Ba$_3$LaO$_4$ (Pmn2$_1$) by PBEsol -> lowest optical-branch frequency at the BZ center (negative for an imaginary mode) 47.71 cm-1
Pd$_2$In$_3$ (P-3m1), $\mathrm{Ir_{Pd}}$ center, on 1 of 12 sublattice sites by BEEF-vdW -> electronic DOS in a window of about ±0.4 eV centered on the Fermi energy 0.333 states/eV per atom
Sc$_2$NiAl, thin (110)-oriented layer, thickness ~9 Å, Mg replacing the outermost Al atoms by LDA -> E$_{vac}$ − E$_F$ 3.4 eV
HfZrSe$_2$Te$_2$ (Pm), 2D slab, number of layers: 4 by MVS -> calculated lowest direct bandgap 0.326 eV
HfCuGeSi (P4/nmm), (101) surface, 10.3 Å film by HSE06 (remark: doubtful: it includes the strain energy of another functional's geometry) -> surface energy σ 1.9 J/m^2
(0 0 1)-oriented Ta$_2$Cr surface (I4/mmm), 9.7 Å thick film by r2SCAN -> electronic DOS in a window of about ±0.2 eV centered on the Fermi energy 0.640 states/eV per atom
tristrontium silicate (P4/ncc), $\mathrm{Rb_{Sr}}$ center (6-fold site), on 1 of 12 sublattice sites by r2SCAN+D4 -> substitution energy 4.7 eV
(1 0 0)-oriented Sr$_3$BiS$_4$ surface (I4/mmm), 12.0 Å thick film by PBEsol -> surface energy σ 0.4 J/m^2
(0 0 1)-oriented RaAg$_2$SiSe$_4$ surface (I222), 4.2 Å thick film by r2SCAN -> conduction band minimum below the vacuum level 3.0 eV
(1 0 0)-oriented ordered Hg$_{0.5}$Zn$_{0.5}$Te surface (Pna2$_1$), 7.7 Å thick film by HSE06 -> ionization energy 5.6 eV
(1 0 0)-oriented Cs$_2$TeCl$_4$Br$_2$ surface (I4/mmm), 15.1 Å thick film by HSE06 -> average nearest-neighbour interatomic distance 2.836 angstrom, slab thickness d between the centres of the outermost atoms 15.11 angstrom, min. internuclear distance 2.494 angstrom
LaHCl$_2$ (R3m) by r2SCAN+D3(BJ) -> calculated lowest direct bandgap 4.824 eV
L21 NbRu$_2$Al, vanadium on the Ru site, on 1 of 16 sublattice sites by r2SCAN+rVV10 -> electronic DOS in a window of about ±0.4 eV centered on the Fermi energy 0.103 states/eV per atom, spin polarization near the Fermi level -20.07 %, total spin moment per cell 2.988 μB, largest single-site spin moment (m$_{max}$) 2.115 μB
(11-20)-oriented In$_2$AlN$_3$ surface (P-3m1), 9.4 Å thick film by PBEsol -> surface energy σ 1.7 J/m^2
VNi (Pnma), $\mathrm{Co_{Ni}}$ center (11-fold site), on 1 of 16 sublattice sites by HSE06 -> substitution energy 0.4 eV
(1 1 0)-oriented SrPtO$_3$ surface (Cmcm), 6.1 Å thick film by HISS+SOC -> conduction band minimum below the vacuum level 3.6 eV
pyrite iridium oxide, $\mathrm{Se_{Ir}}$ center, on 1 of 16 sublattice sites by HSEsol -> electronic DOS in a window of about ±0.4 eV centered on the Fermi energy 0.427 states/eV per atom
(11-20)-oriented SrCaCu$_2$P$_2$ surface (P-3m1), 6.0 Å thick film by HSE06 -> ionization energy 4.2 eV
KLi$_2$As (Pmmn) by AM05 -> polycrystalline shear modulus in the Voigt-Reuss-Hill approximation 12.90 GPa, Young's modulus (Voigt–Reuss–Hill average) 31.88 GPa, Voigt-Reuss-Hill Poisson ratio ν$_{VRH}$ 0.235, polycrystalline P-wave velocity 4.052 km/s, shear sound speed (polycrystalline) 2.384 km/s, Debye temperature from elastic constants 275.1 K
(0 1 0)-oriented Sr$_2$Cu$_2$HfSe$_5$ surface (C2/m), 4.0 Å thick film by PBEsol -> conduction band minimum below the vacuum level 3.2 eV
H2MnOCl2 (Pnma), (100) surface, 8.9 Å film by HSE12 -> calculated energy gap 5.2 eV
Cu$_3$AgGa$_4$O$_8$ (R-3m) by PBEsol (remark: doubtful) -> mean high-frequency relative permittivity 6.115, orientationally averaged refractive index in the long-wavelength limit 2.473
MgMnSn4 (Fmmm), neutral Mn vacancy, 24-atom cell by LDA -> electronic DOS in a window of about ±0.4 eV centered on the Fermi energy 0.614 states/eV per atom, spin polarization near the Fermi level -5.02 %, total spin moment per cell 2.385 μB, largest single-site spin moment (m$_{max}$) 2.534 μB
Al$_3$InGa$_2$Te$_6$ (Cm) by PET-OMat-S (machine-learned potential) -> polycrystalline shear modulus in the Voigt-Reuss-Hill approximation 16.16 GPa, Young's modulus (Voigt–Reuss–Hill average) 37.91 GPa, highest phonon frequency at q = 0 for the cell used in the calculation 246.9 cm-1, alloy formation enthalpy from the C2/m parent compounds In$_2$GaTe$_3$ and Al$_2$GaTe$_3$ -5.432 meV/atom, Voigt-Reuss-Hill Poisson ratio ν$_{VRH}$ 0.173, polycrystalline P-wave velocity 2.679 km/s
(10-10)-oriented hexagonal Laves phase HfFe$_2$ surface, 4.2 Å thick film by r2SCAN -> net magnetization 1.5 μB per atom
Ag$_4$CdGe$_2$S$_7$ (Cc) by HSE06 -> E$_{form}$ -0.4 eV per atom
(0 0 1)-oriented ZrSi$_2$O$_6$ surface (C2/c), 7.6 Å thick film by PBEsol -> surface energy σ 1.6 J/m^2
Ag$_3$Sn (P6$_3$/mmc), $\mathrm{N_{i}}$[0] center, 24-atom host supercell by r2SCAN -> electronic DOS in a window of about ±0.4 eV centered on the Fermi energy 0.275 states/eV per atom
Ti3Sn (Pm-3m), V substituting for Sn, 1 in 8 by PBEsol -> electronic DOS in a window of about ±0.4 eV centered on the Fermi energy 1.332 states/eV per atom
(11-20)-oriented Au$_2$SnBi surface (P-6m2), 6.7 Å thick film by HISS -> calculated energy gap 0.0 eV
chromium phosphide (I4$_1$md) by OFR2 -> electronic DOS in a window of about ±0.2 eV centered on the Fermi energy 0.924 states/eV per atom, average band velocity magnitude at E$_F$ 2.356 10⁵ m/s
K$_3$NaCu$_2$As$_2$ (Pm), $\mathrm{Mg_{Na}}$ center, on 1 of 4 sublattice sites by HSE06 (remark: doubtful) -> substitution energy 1.2 eV